Simulation summary

Task: estimate the ωB97M-V//ωB97X-D3(BJ) result for bond scission in a free CH2CHO molecule to form HCO and CH2 (parent molecule: vinoxy radical) (remark: not checked against measurements).
Answer: 0 K bond dissociation energy 4.28 eV

Q: What does B2GP-PLYP-D3(BJ)//ωB97X-D3(BJ) give for the gas-phase dissociation Al(vinyl)Cl → AlCl + C2H3 (remark: not checked against measurements)?
A: The 0 K bond dissociation energy is 1.84 eV.

Task: estimate the CCSD(T)//ωB97X-D3(BJ) result for the removal of one hydrogen atom from an isolated ZrH2F molecule to leave ZrHF (remark: not checked against measurements).
Answer: 0 K bond dissociation energy 3.20 eV

Q: What does CCSD(T)//ωB97X-D3(BJ) give for the removal of one fluorine atom from an isolated SnFCl molecule to leave SnCl (remark: not checked against measurements)?
A: The 0 K bond dissociation energy is 5.11 eV.

Q: What does PBE0-D3(BJ)//ωB97X-D3(BJ) give for Ir–NH2 bond cleavage in gas-phase Ir(NH2) (remark: not checked against measurements)?
A: The 0 K bond dissociation energy is 3.04 eV.

Task: estimate the r²SCAN-D4//ωB97X-D3(BJ) result for the gas-phase dissociation SiH3(NMe2) → SiH2(NMe2) + H (remark: not checked against measurements).
Answer: 0 K bond dissociation energy 3.55 eV

Q: What does r²SCAN-D4//ωB97X-D3(BJ) give for the removal of one iodine atom from an isolated CaI2 molecule to leave CaI (remark: not checked against measurements)?
A: The 0 K bond dissociation energy is 3.72 eV.

Task: estimate the r²SCAN-D4//ωB97X-D3(BJ) result for the gas-phase dissociation AlCl2(dmp) → AlCl2 + dmp (dmp: 3-dimethylaminopropyl) (remark: not checked against measurements).
Answer: 0 K bond dissociation energy 4.44 eV

Q: What does B2GP-PLYP-D3(BJ)//ωB97X-D3(BJ) give for the removal of one chlorine atom from an isolated CFCl2Br molecule to leave CFClBr (remark: not checked against measurements)?
A: The 0 K bond dissociation energy is 3.08 eV.

Q: What does ωB97M-V//ωB97X-D3(BJ) give for the gas-phase dissociation GaMe2(nBu) → GaMe2 + nBu (remark: not checked against measurements)?
A: The 0 K bond dissociation energy is 3.07 eV.

Q: What does ωB97M-V//ωB97X-D3(BJ) give for the removal of one chlorine atom from an isolated PtCl2(CO) molecule to leave PtCl(CO) (remark: not checked against measurements)?
A: The 0 K bond dissociation energy is 2.39 eV.

Task: estimate the PBE0-D3(BJ)//ωB97X-D3(BJ) result for the gas-phase dissociation Ge(OH)(dmap) → Ge(OH) + dmap (dmap: 1-dimethylamino-2-propoxo) (remark: not checked against measurements).
Answer: 0 K bond dissociation energy 4.23 eV

Task: estimate the CCSD(T)//ωB97X-D3(BJ) result for the gas-phase dissociation GaH2(NHMe) → GaH2 + NHMe (remark: not checked against measurements).
Answer: 0 K bond dissociation energy 3.78 eV

Task: estimate the ωB97M-V//ωB97X-D3(BJ) result for the removal of one bromine atom from an isolated LuBr3 molecule to leave LuBr2 (remark: not checked against measurements).
Answer: 0 K bond dissociation energy 4.51 eV

Q: What does r²SCAN-D4//ωB97X-D3(BJ) give for the removal of one fluorine atom from an isolated TaF5 molecule to leave TaF4 (remark: not checked against measurements)?
A: The 0 K bond dissociation energy is 6.09 eV.

Q: What does ωB97M-V//ωB97X-D3(BJ) give for the removal of one chlorine atom from an isolated RuO2Cl2 molecule to leave RuO2Cl (remark: not checked against measurements)?
A: The 0 K bond dissociation energy is 2.26 eV.

Task: estimate the ωB97M-V//ωB97X-D3(BJ) result for the reaction AsCl(g) → As(g) + Cl(g) (remark: not checked against measurements).
Answer: 0 K bond dissociation energy 3.17 eV

Q: What does PBE0-D3(BJ)//ωB97X-D3(BJ) give for the removal of one fluorine atom from an isolated CHF3 molecule to leave CHF2 (remark: not checked against measurements)?
A: The 0 K bond dissociation energy is 5.28 eV.

Task: estimate the r²SCAN-D4//ωB97X-D3(BJ) result for the gas-phase dissociation iPr-amd → CH3CNCH(CH3)2 + NiPr (parent molecule: the neutral radical of the N,N'-diisopropylacetamidinato ligand) (remark: not checked against measurements).
Answer: 0 K bond dissociation energy 3.38 eV

Q: What does PBE0-D3(BJ)//ωB97X-D3(BJ) give for the removal of one bromine atom from an isolated WCl2Br2 molecule to leave WCl2Br (remark: not checked against measurements)?
A: The 0 K bond dissociation energy is 3.27 eV.

Task: estimate the PBE0-D3(BJ)//ωB97X-D3(BJ) result for the gas-phase dissociation CH2NHMe → CH2=NH + CH3 (parent molecule: methylaminomethyl radical) (remark: not checked against measurements).
Answer: 0 K bond dissociation energy 1.05 eV

Q: What does PBE0-D3(BJ)//ωB97X-D3(BJ) give for the removal of one chlorine atom from an isolated IrCl2(NH2) molecule to leave IrCl(NH2) (remark: not checked against measurements; includes a large, rough spin-orbit shift; a ground state's spin is unsure)?
A: The 0 K bond dissociation energy is 3.25 eV.

Q: What does PBE0-D3(BJ)//ωB97X-D3(BJ) give for the gas-phase dissociation AsH(OMe) → As(OMe) + H (remark: not checked against measurements)?
A: The 0 K bond dissociation energy is 2.78 eV.

Q: What does CCSD(T)//ωB97X-D3(BJ) give for the removal of one fluorine atom from an isolated CH2FCH2 molecule to leave C2H4 (parent molecule: 2-fluoroethyl radical) (remark: not checked against measurements)?
A: The 0 K bond dissociation energy is 1.93 eV.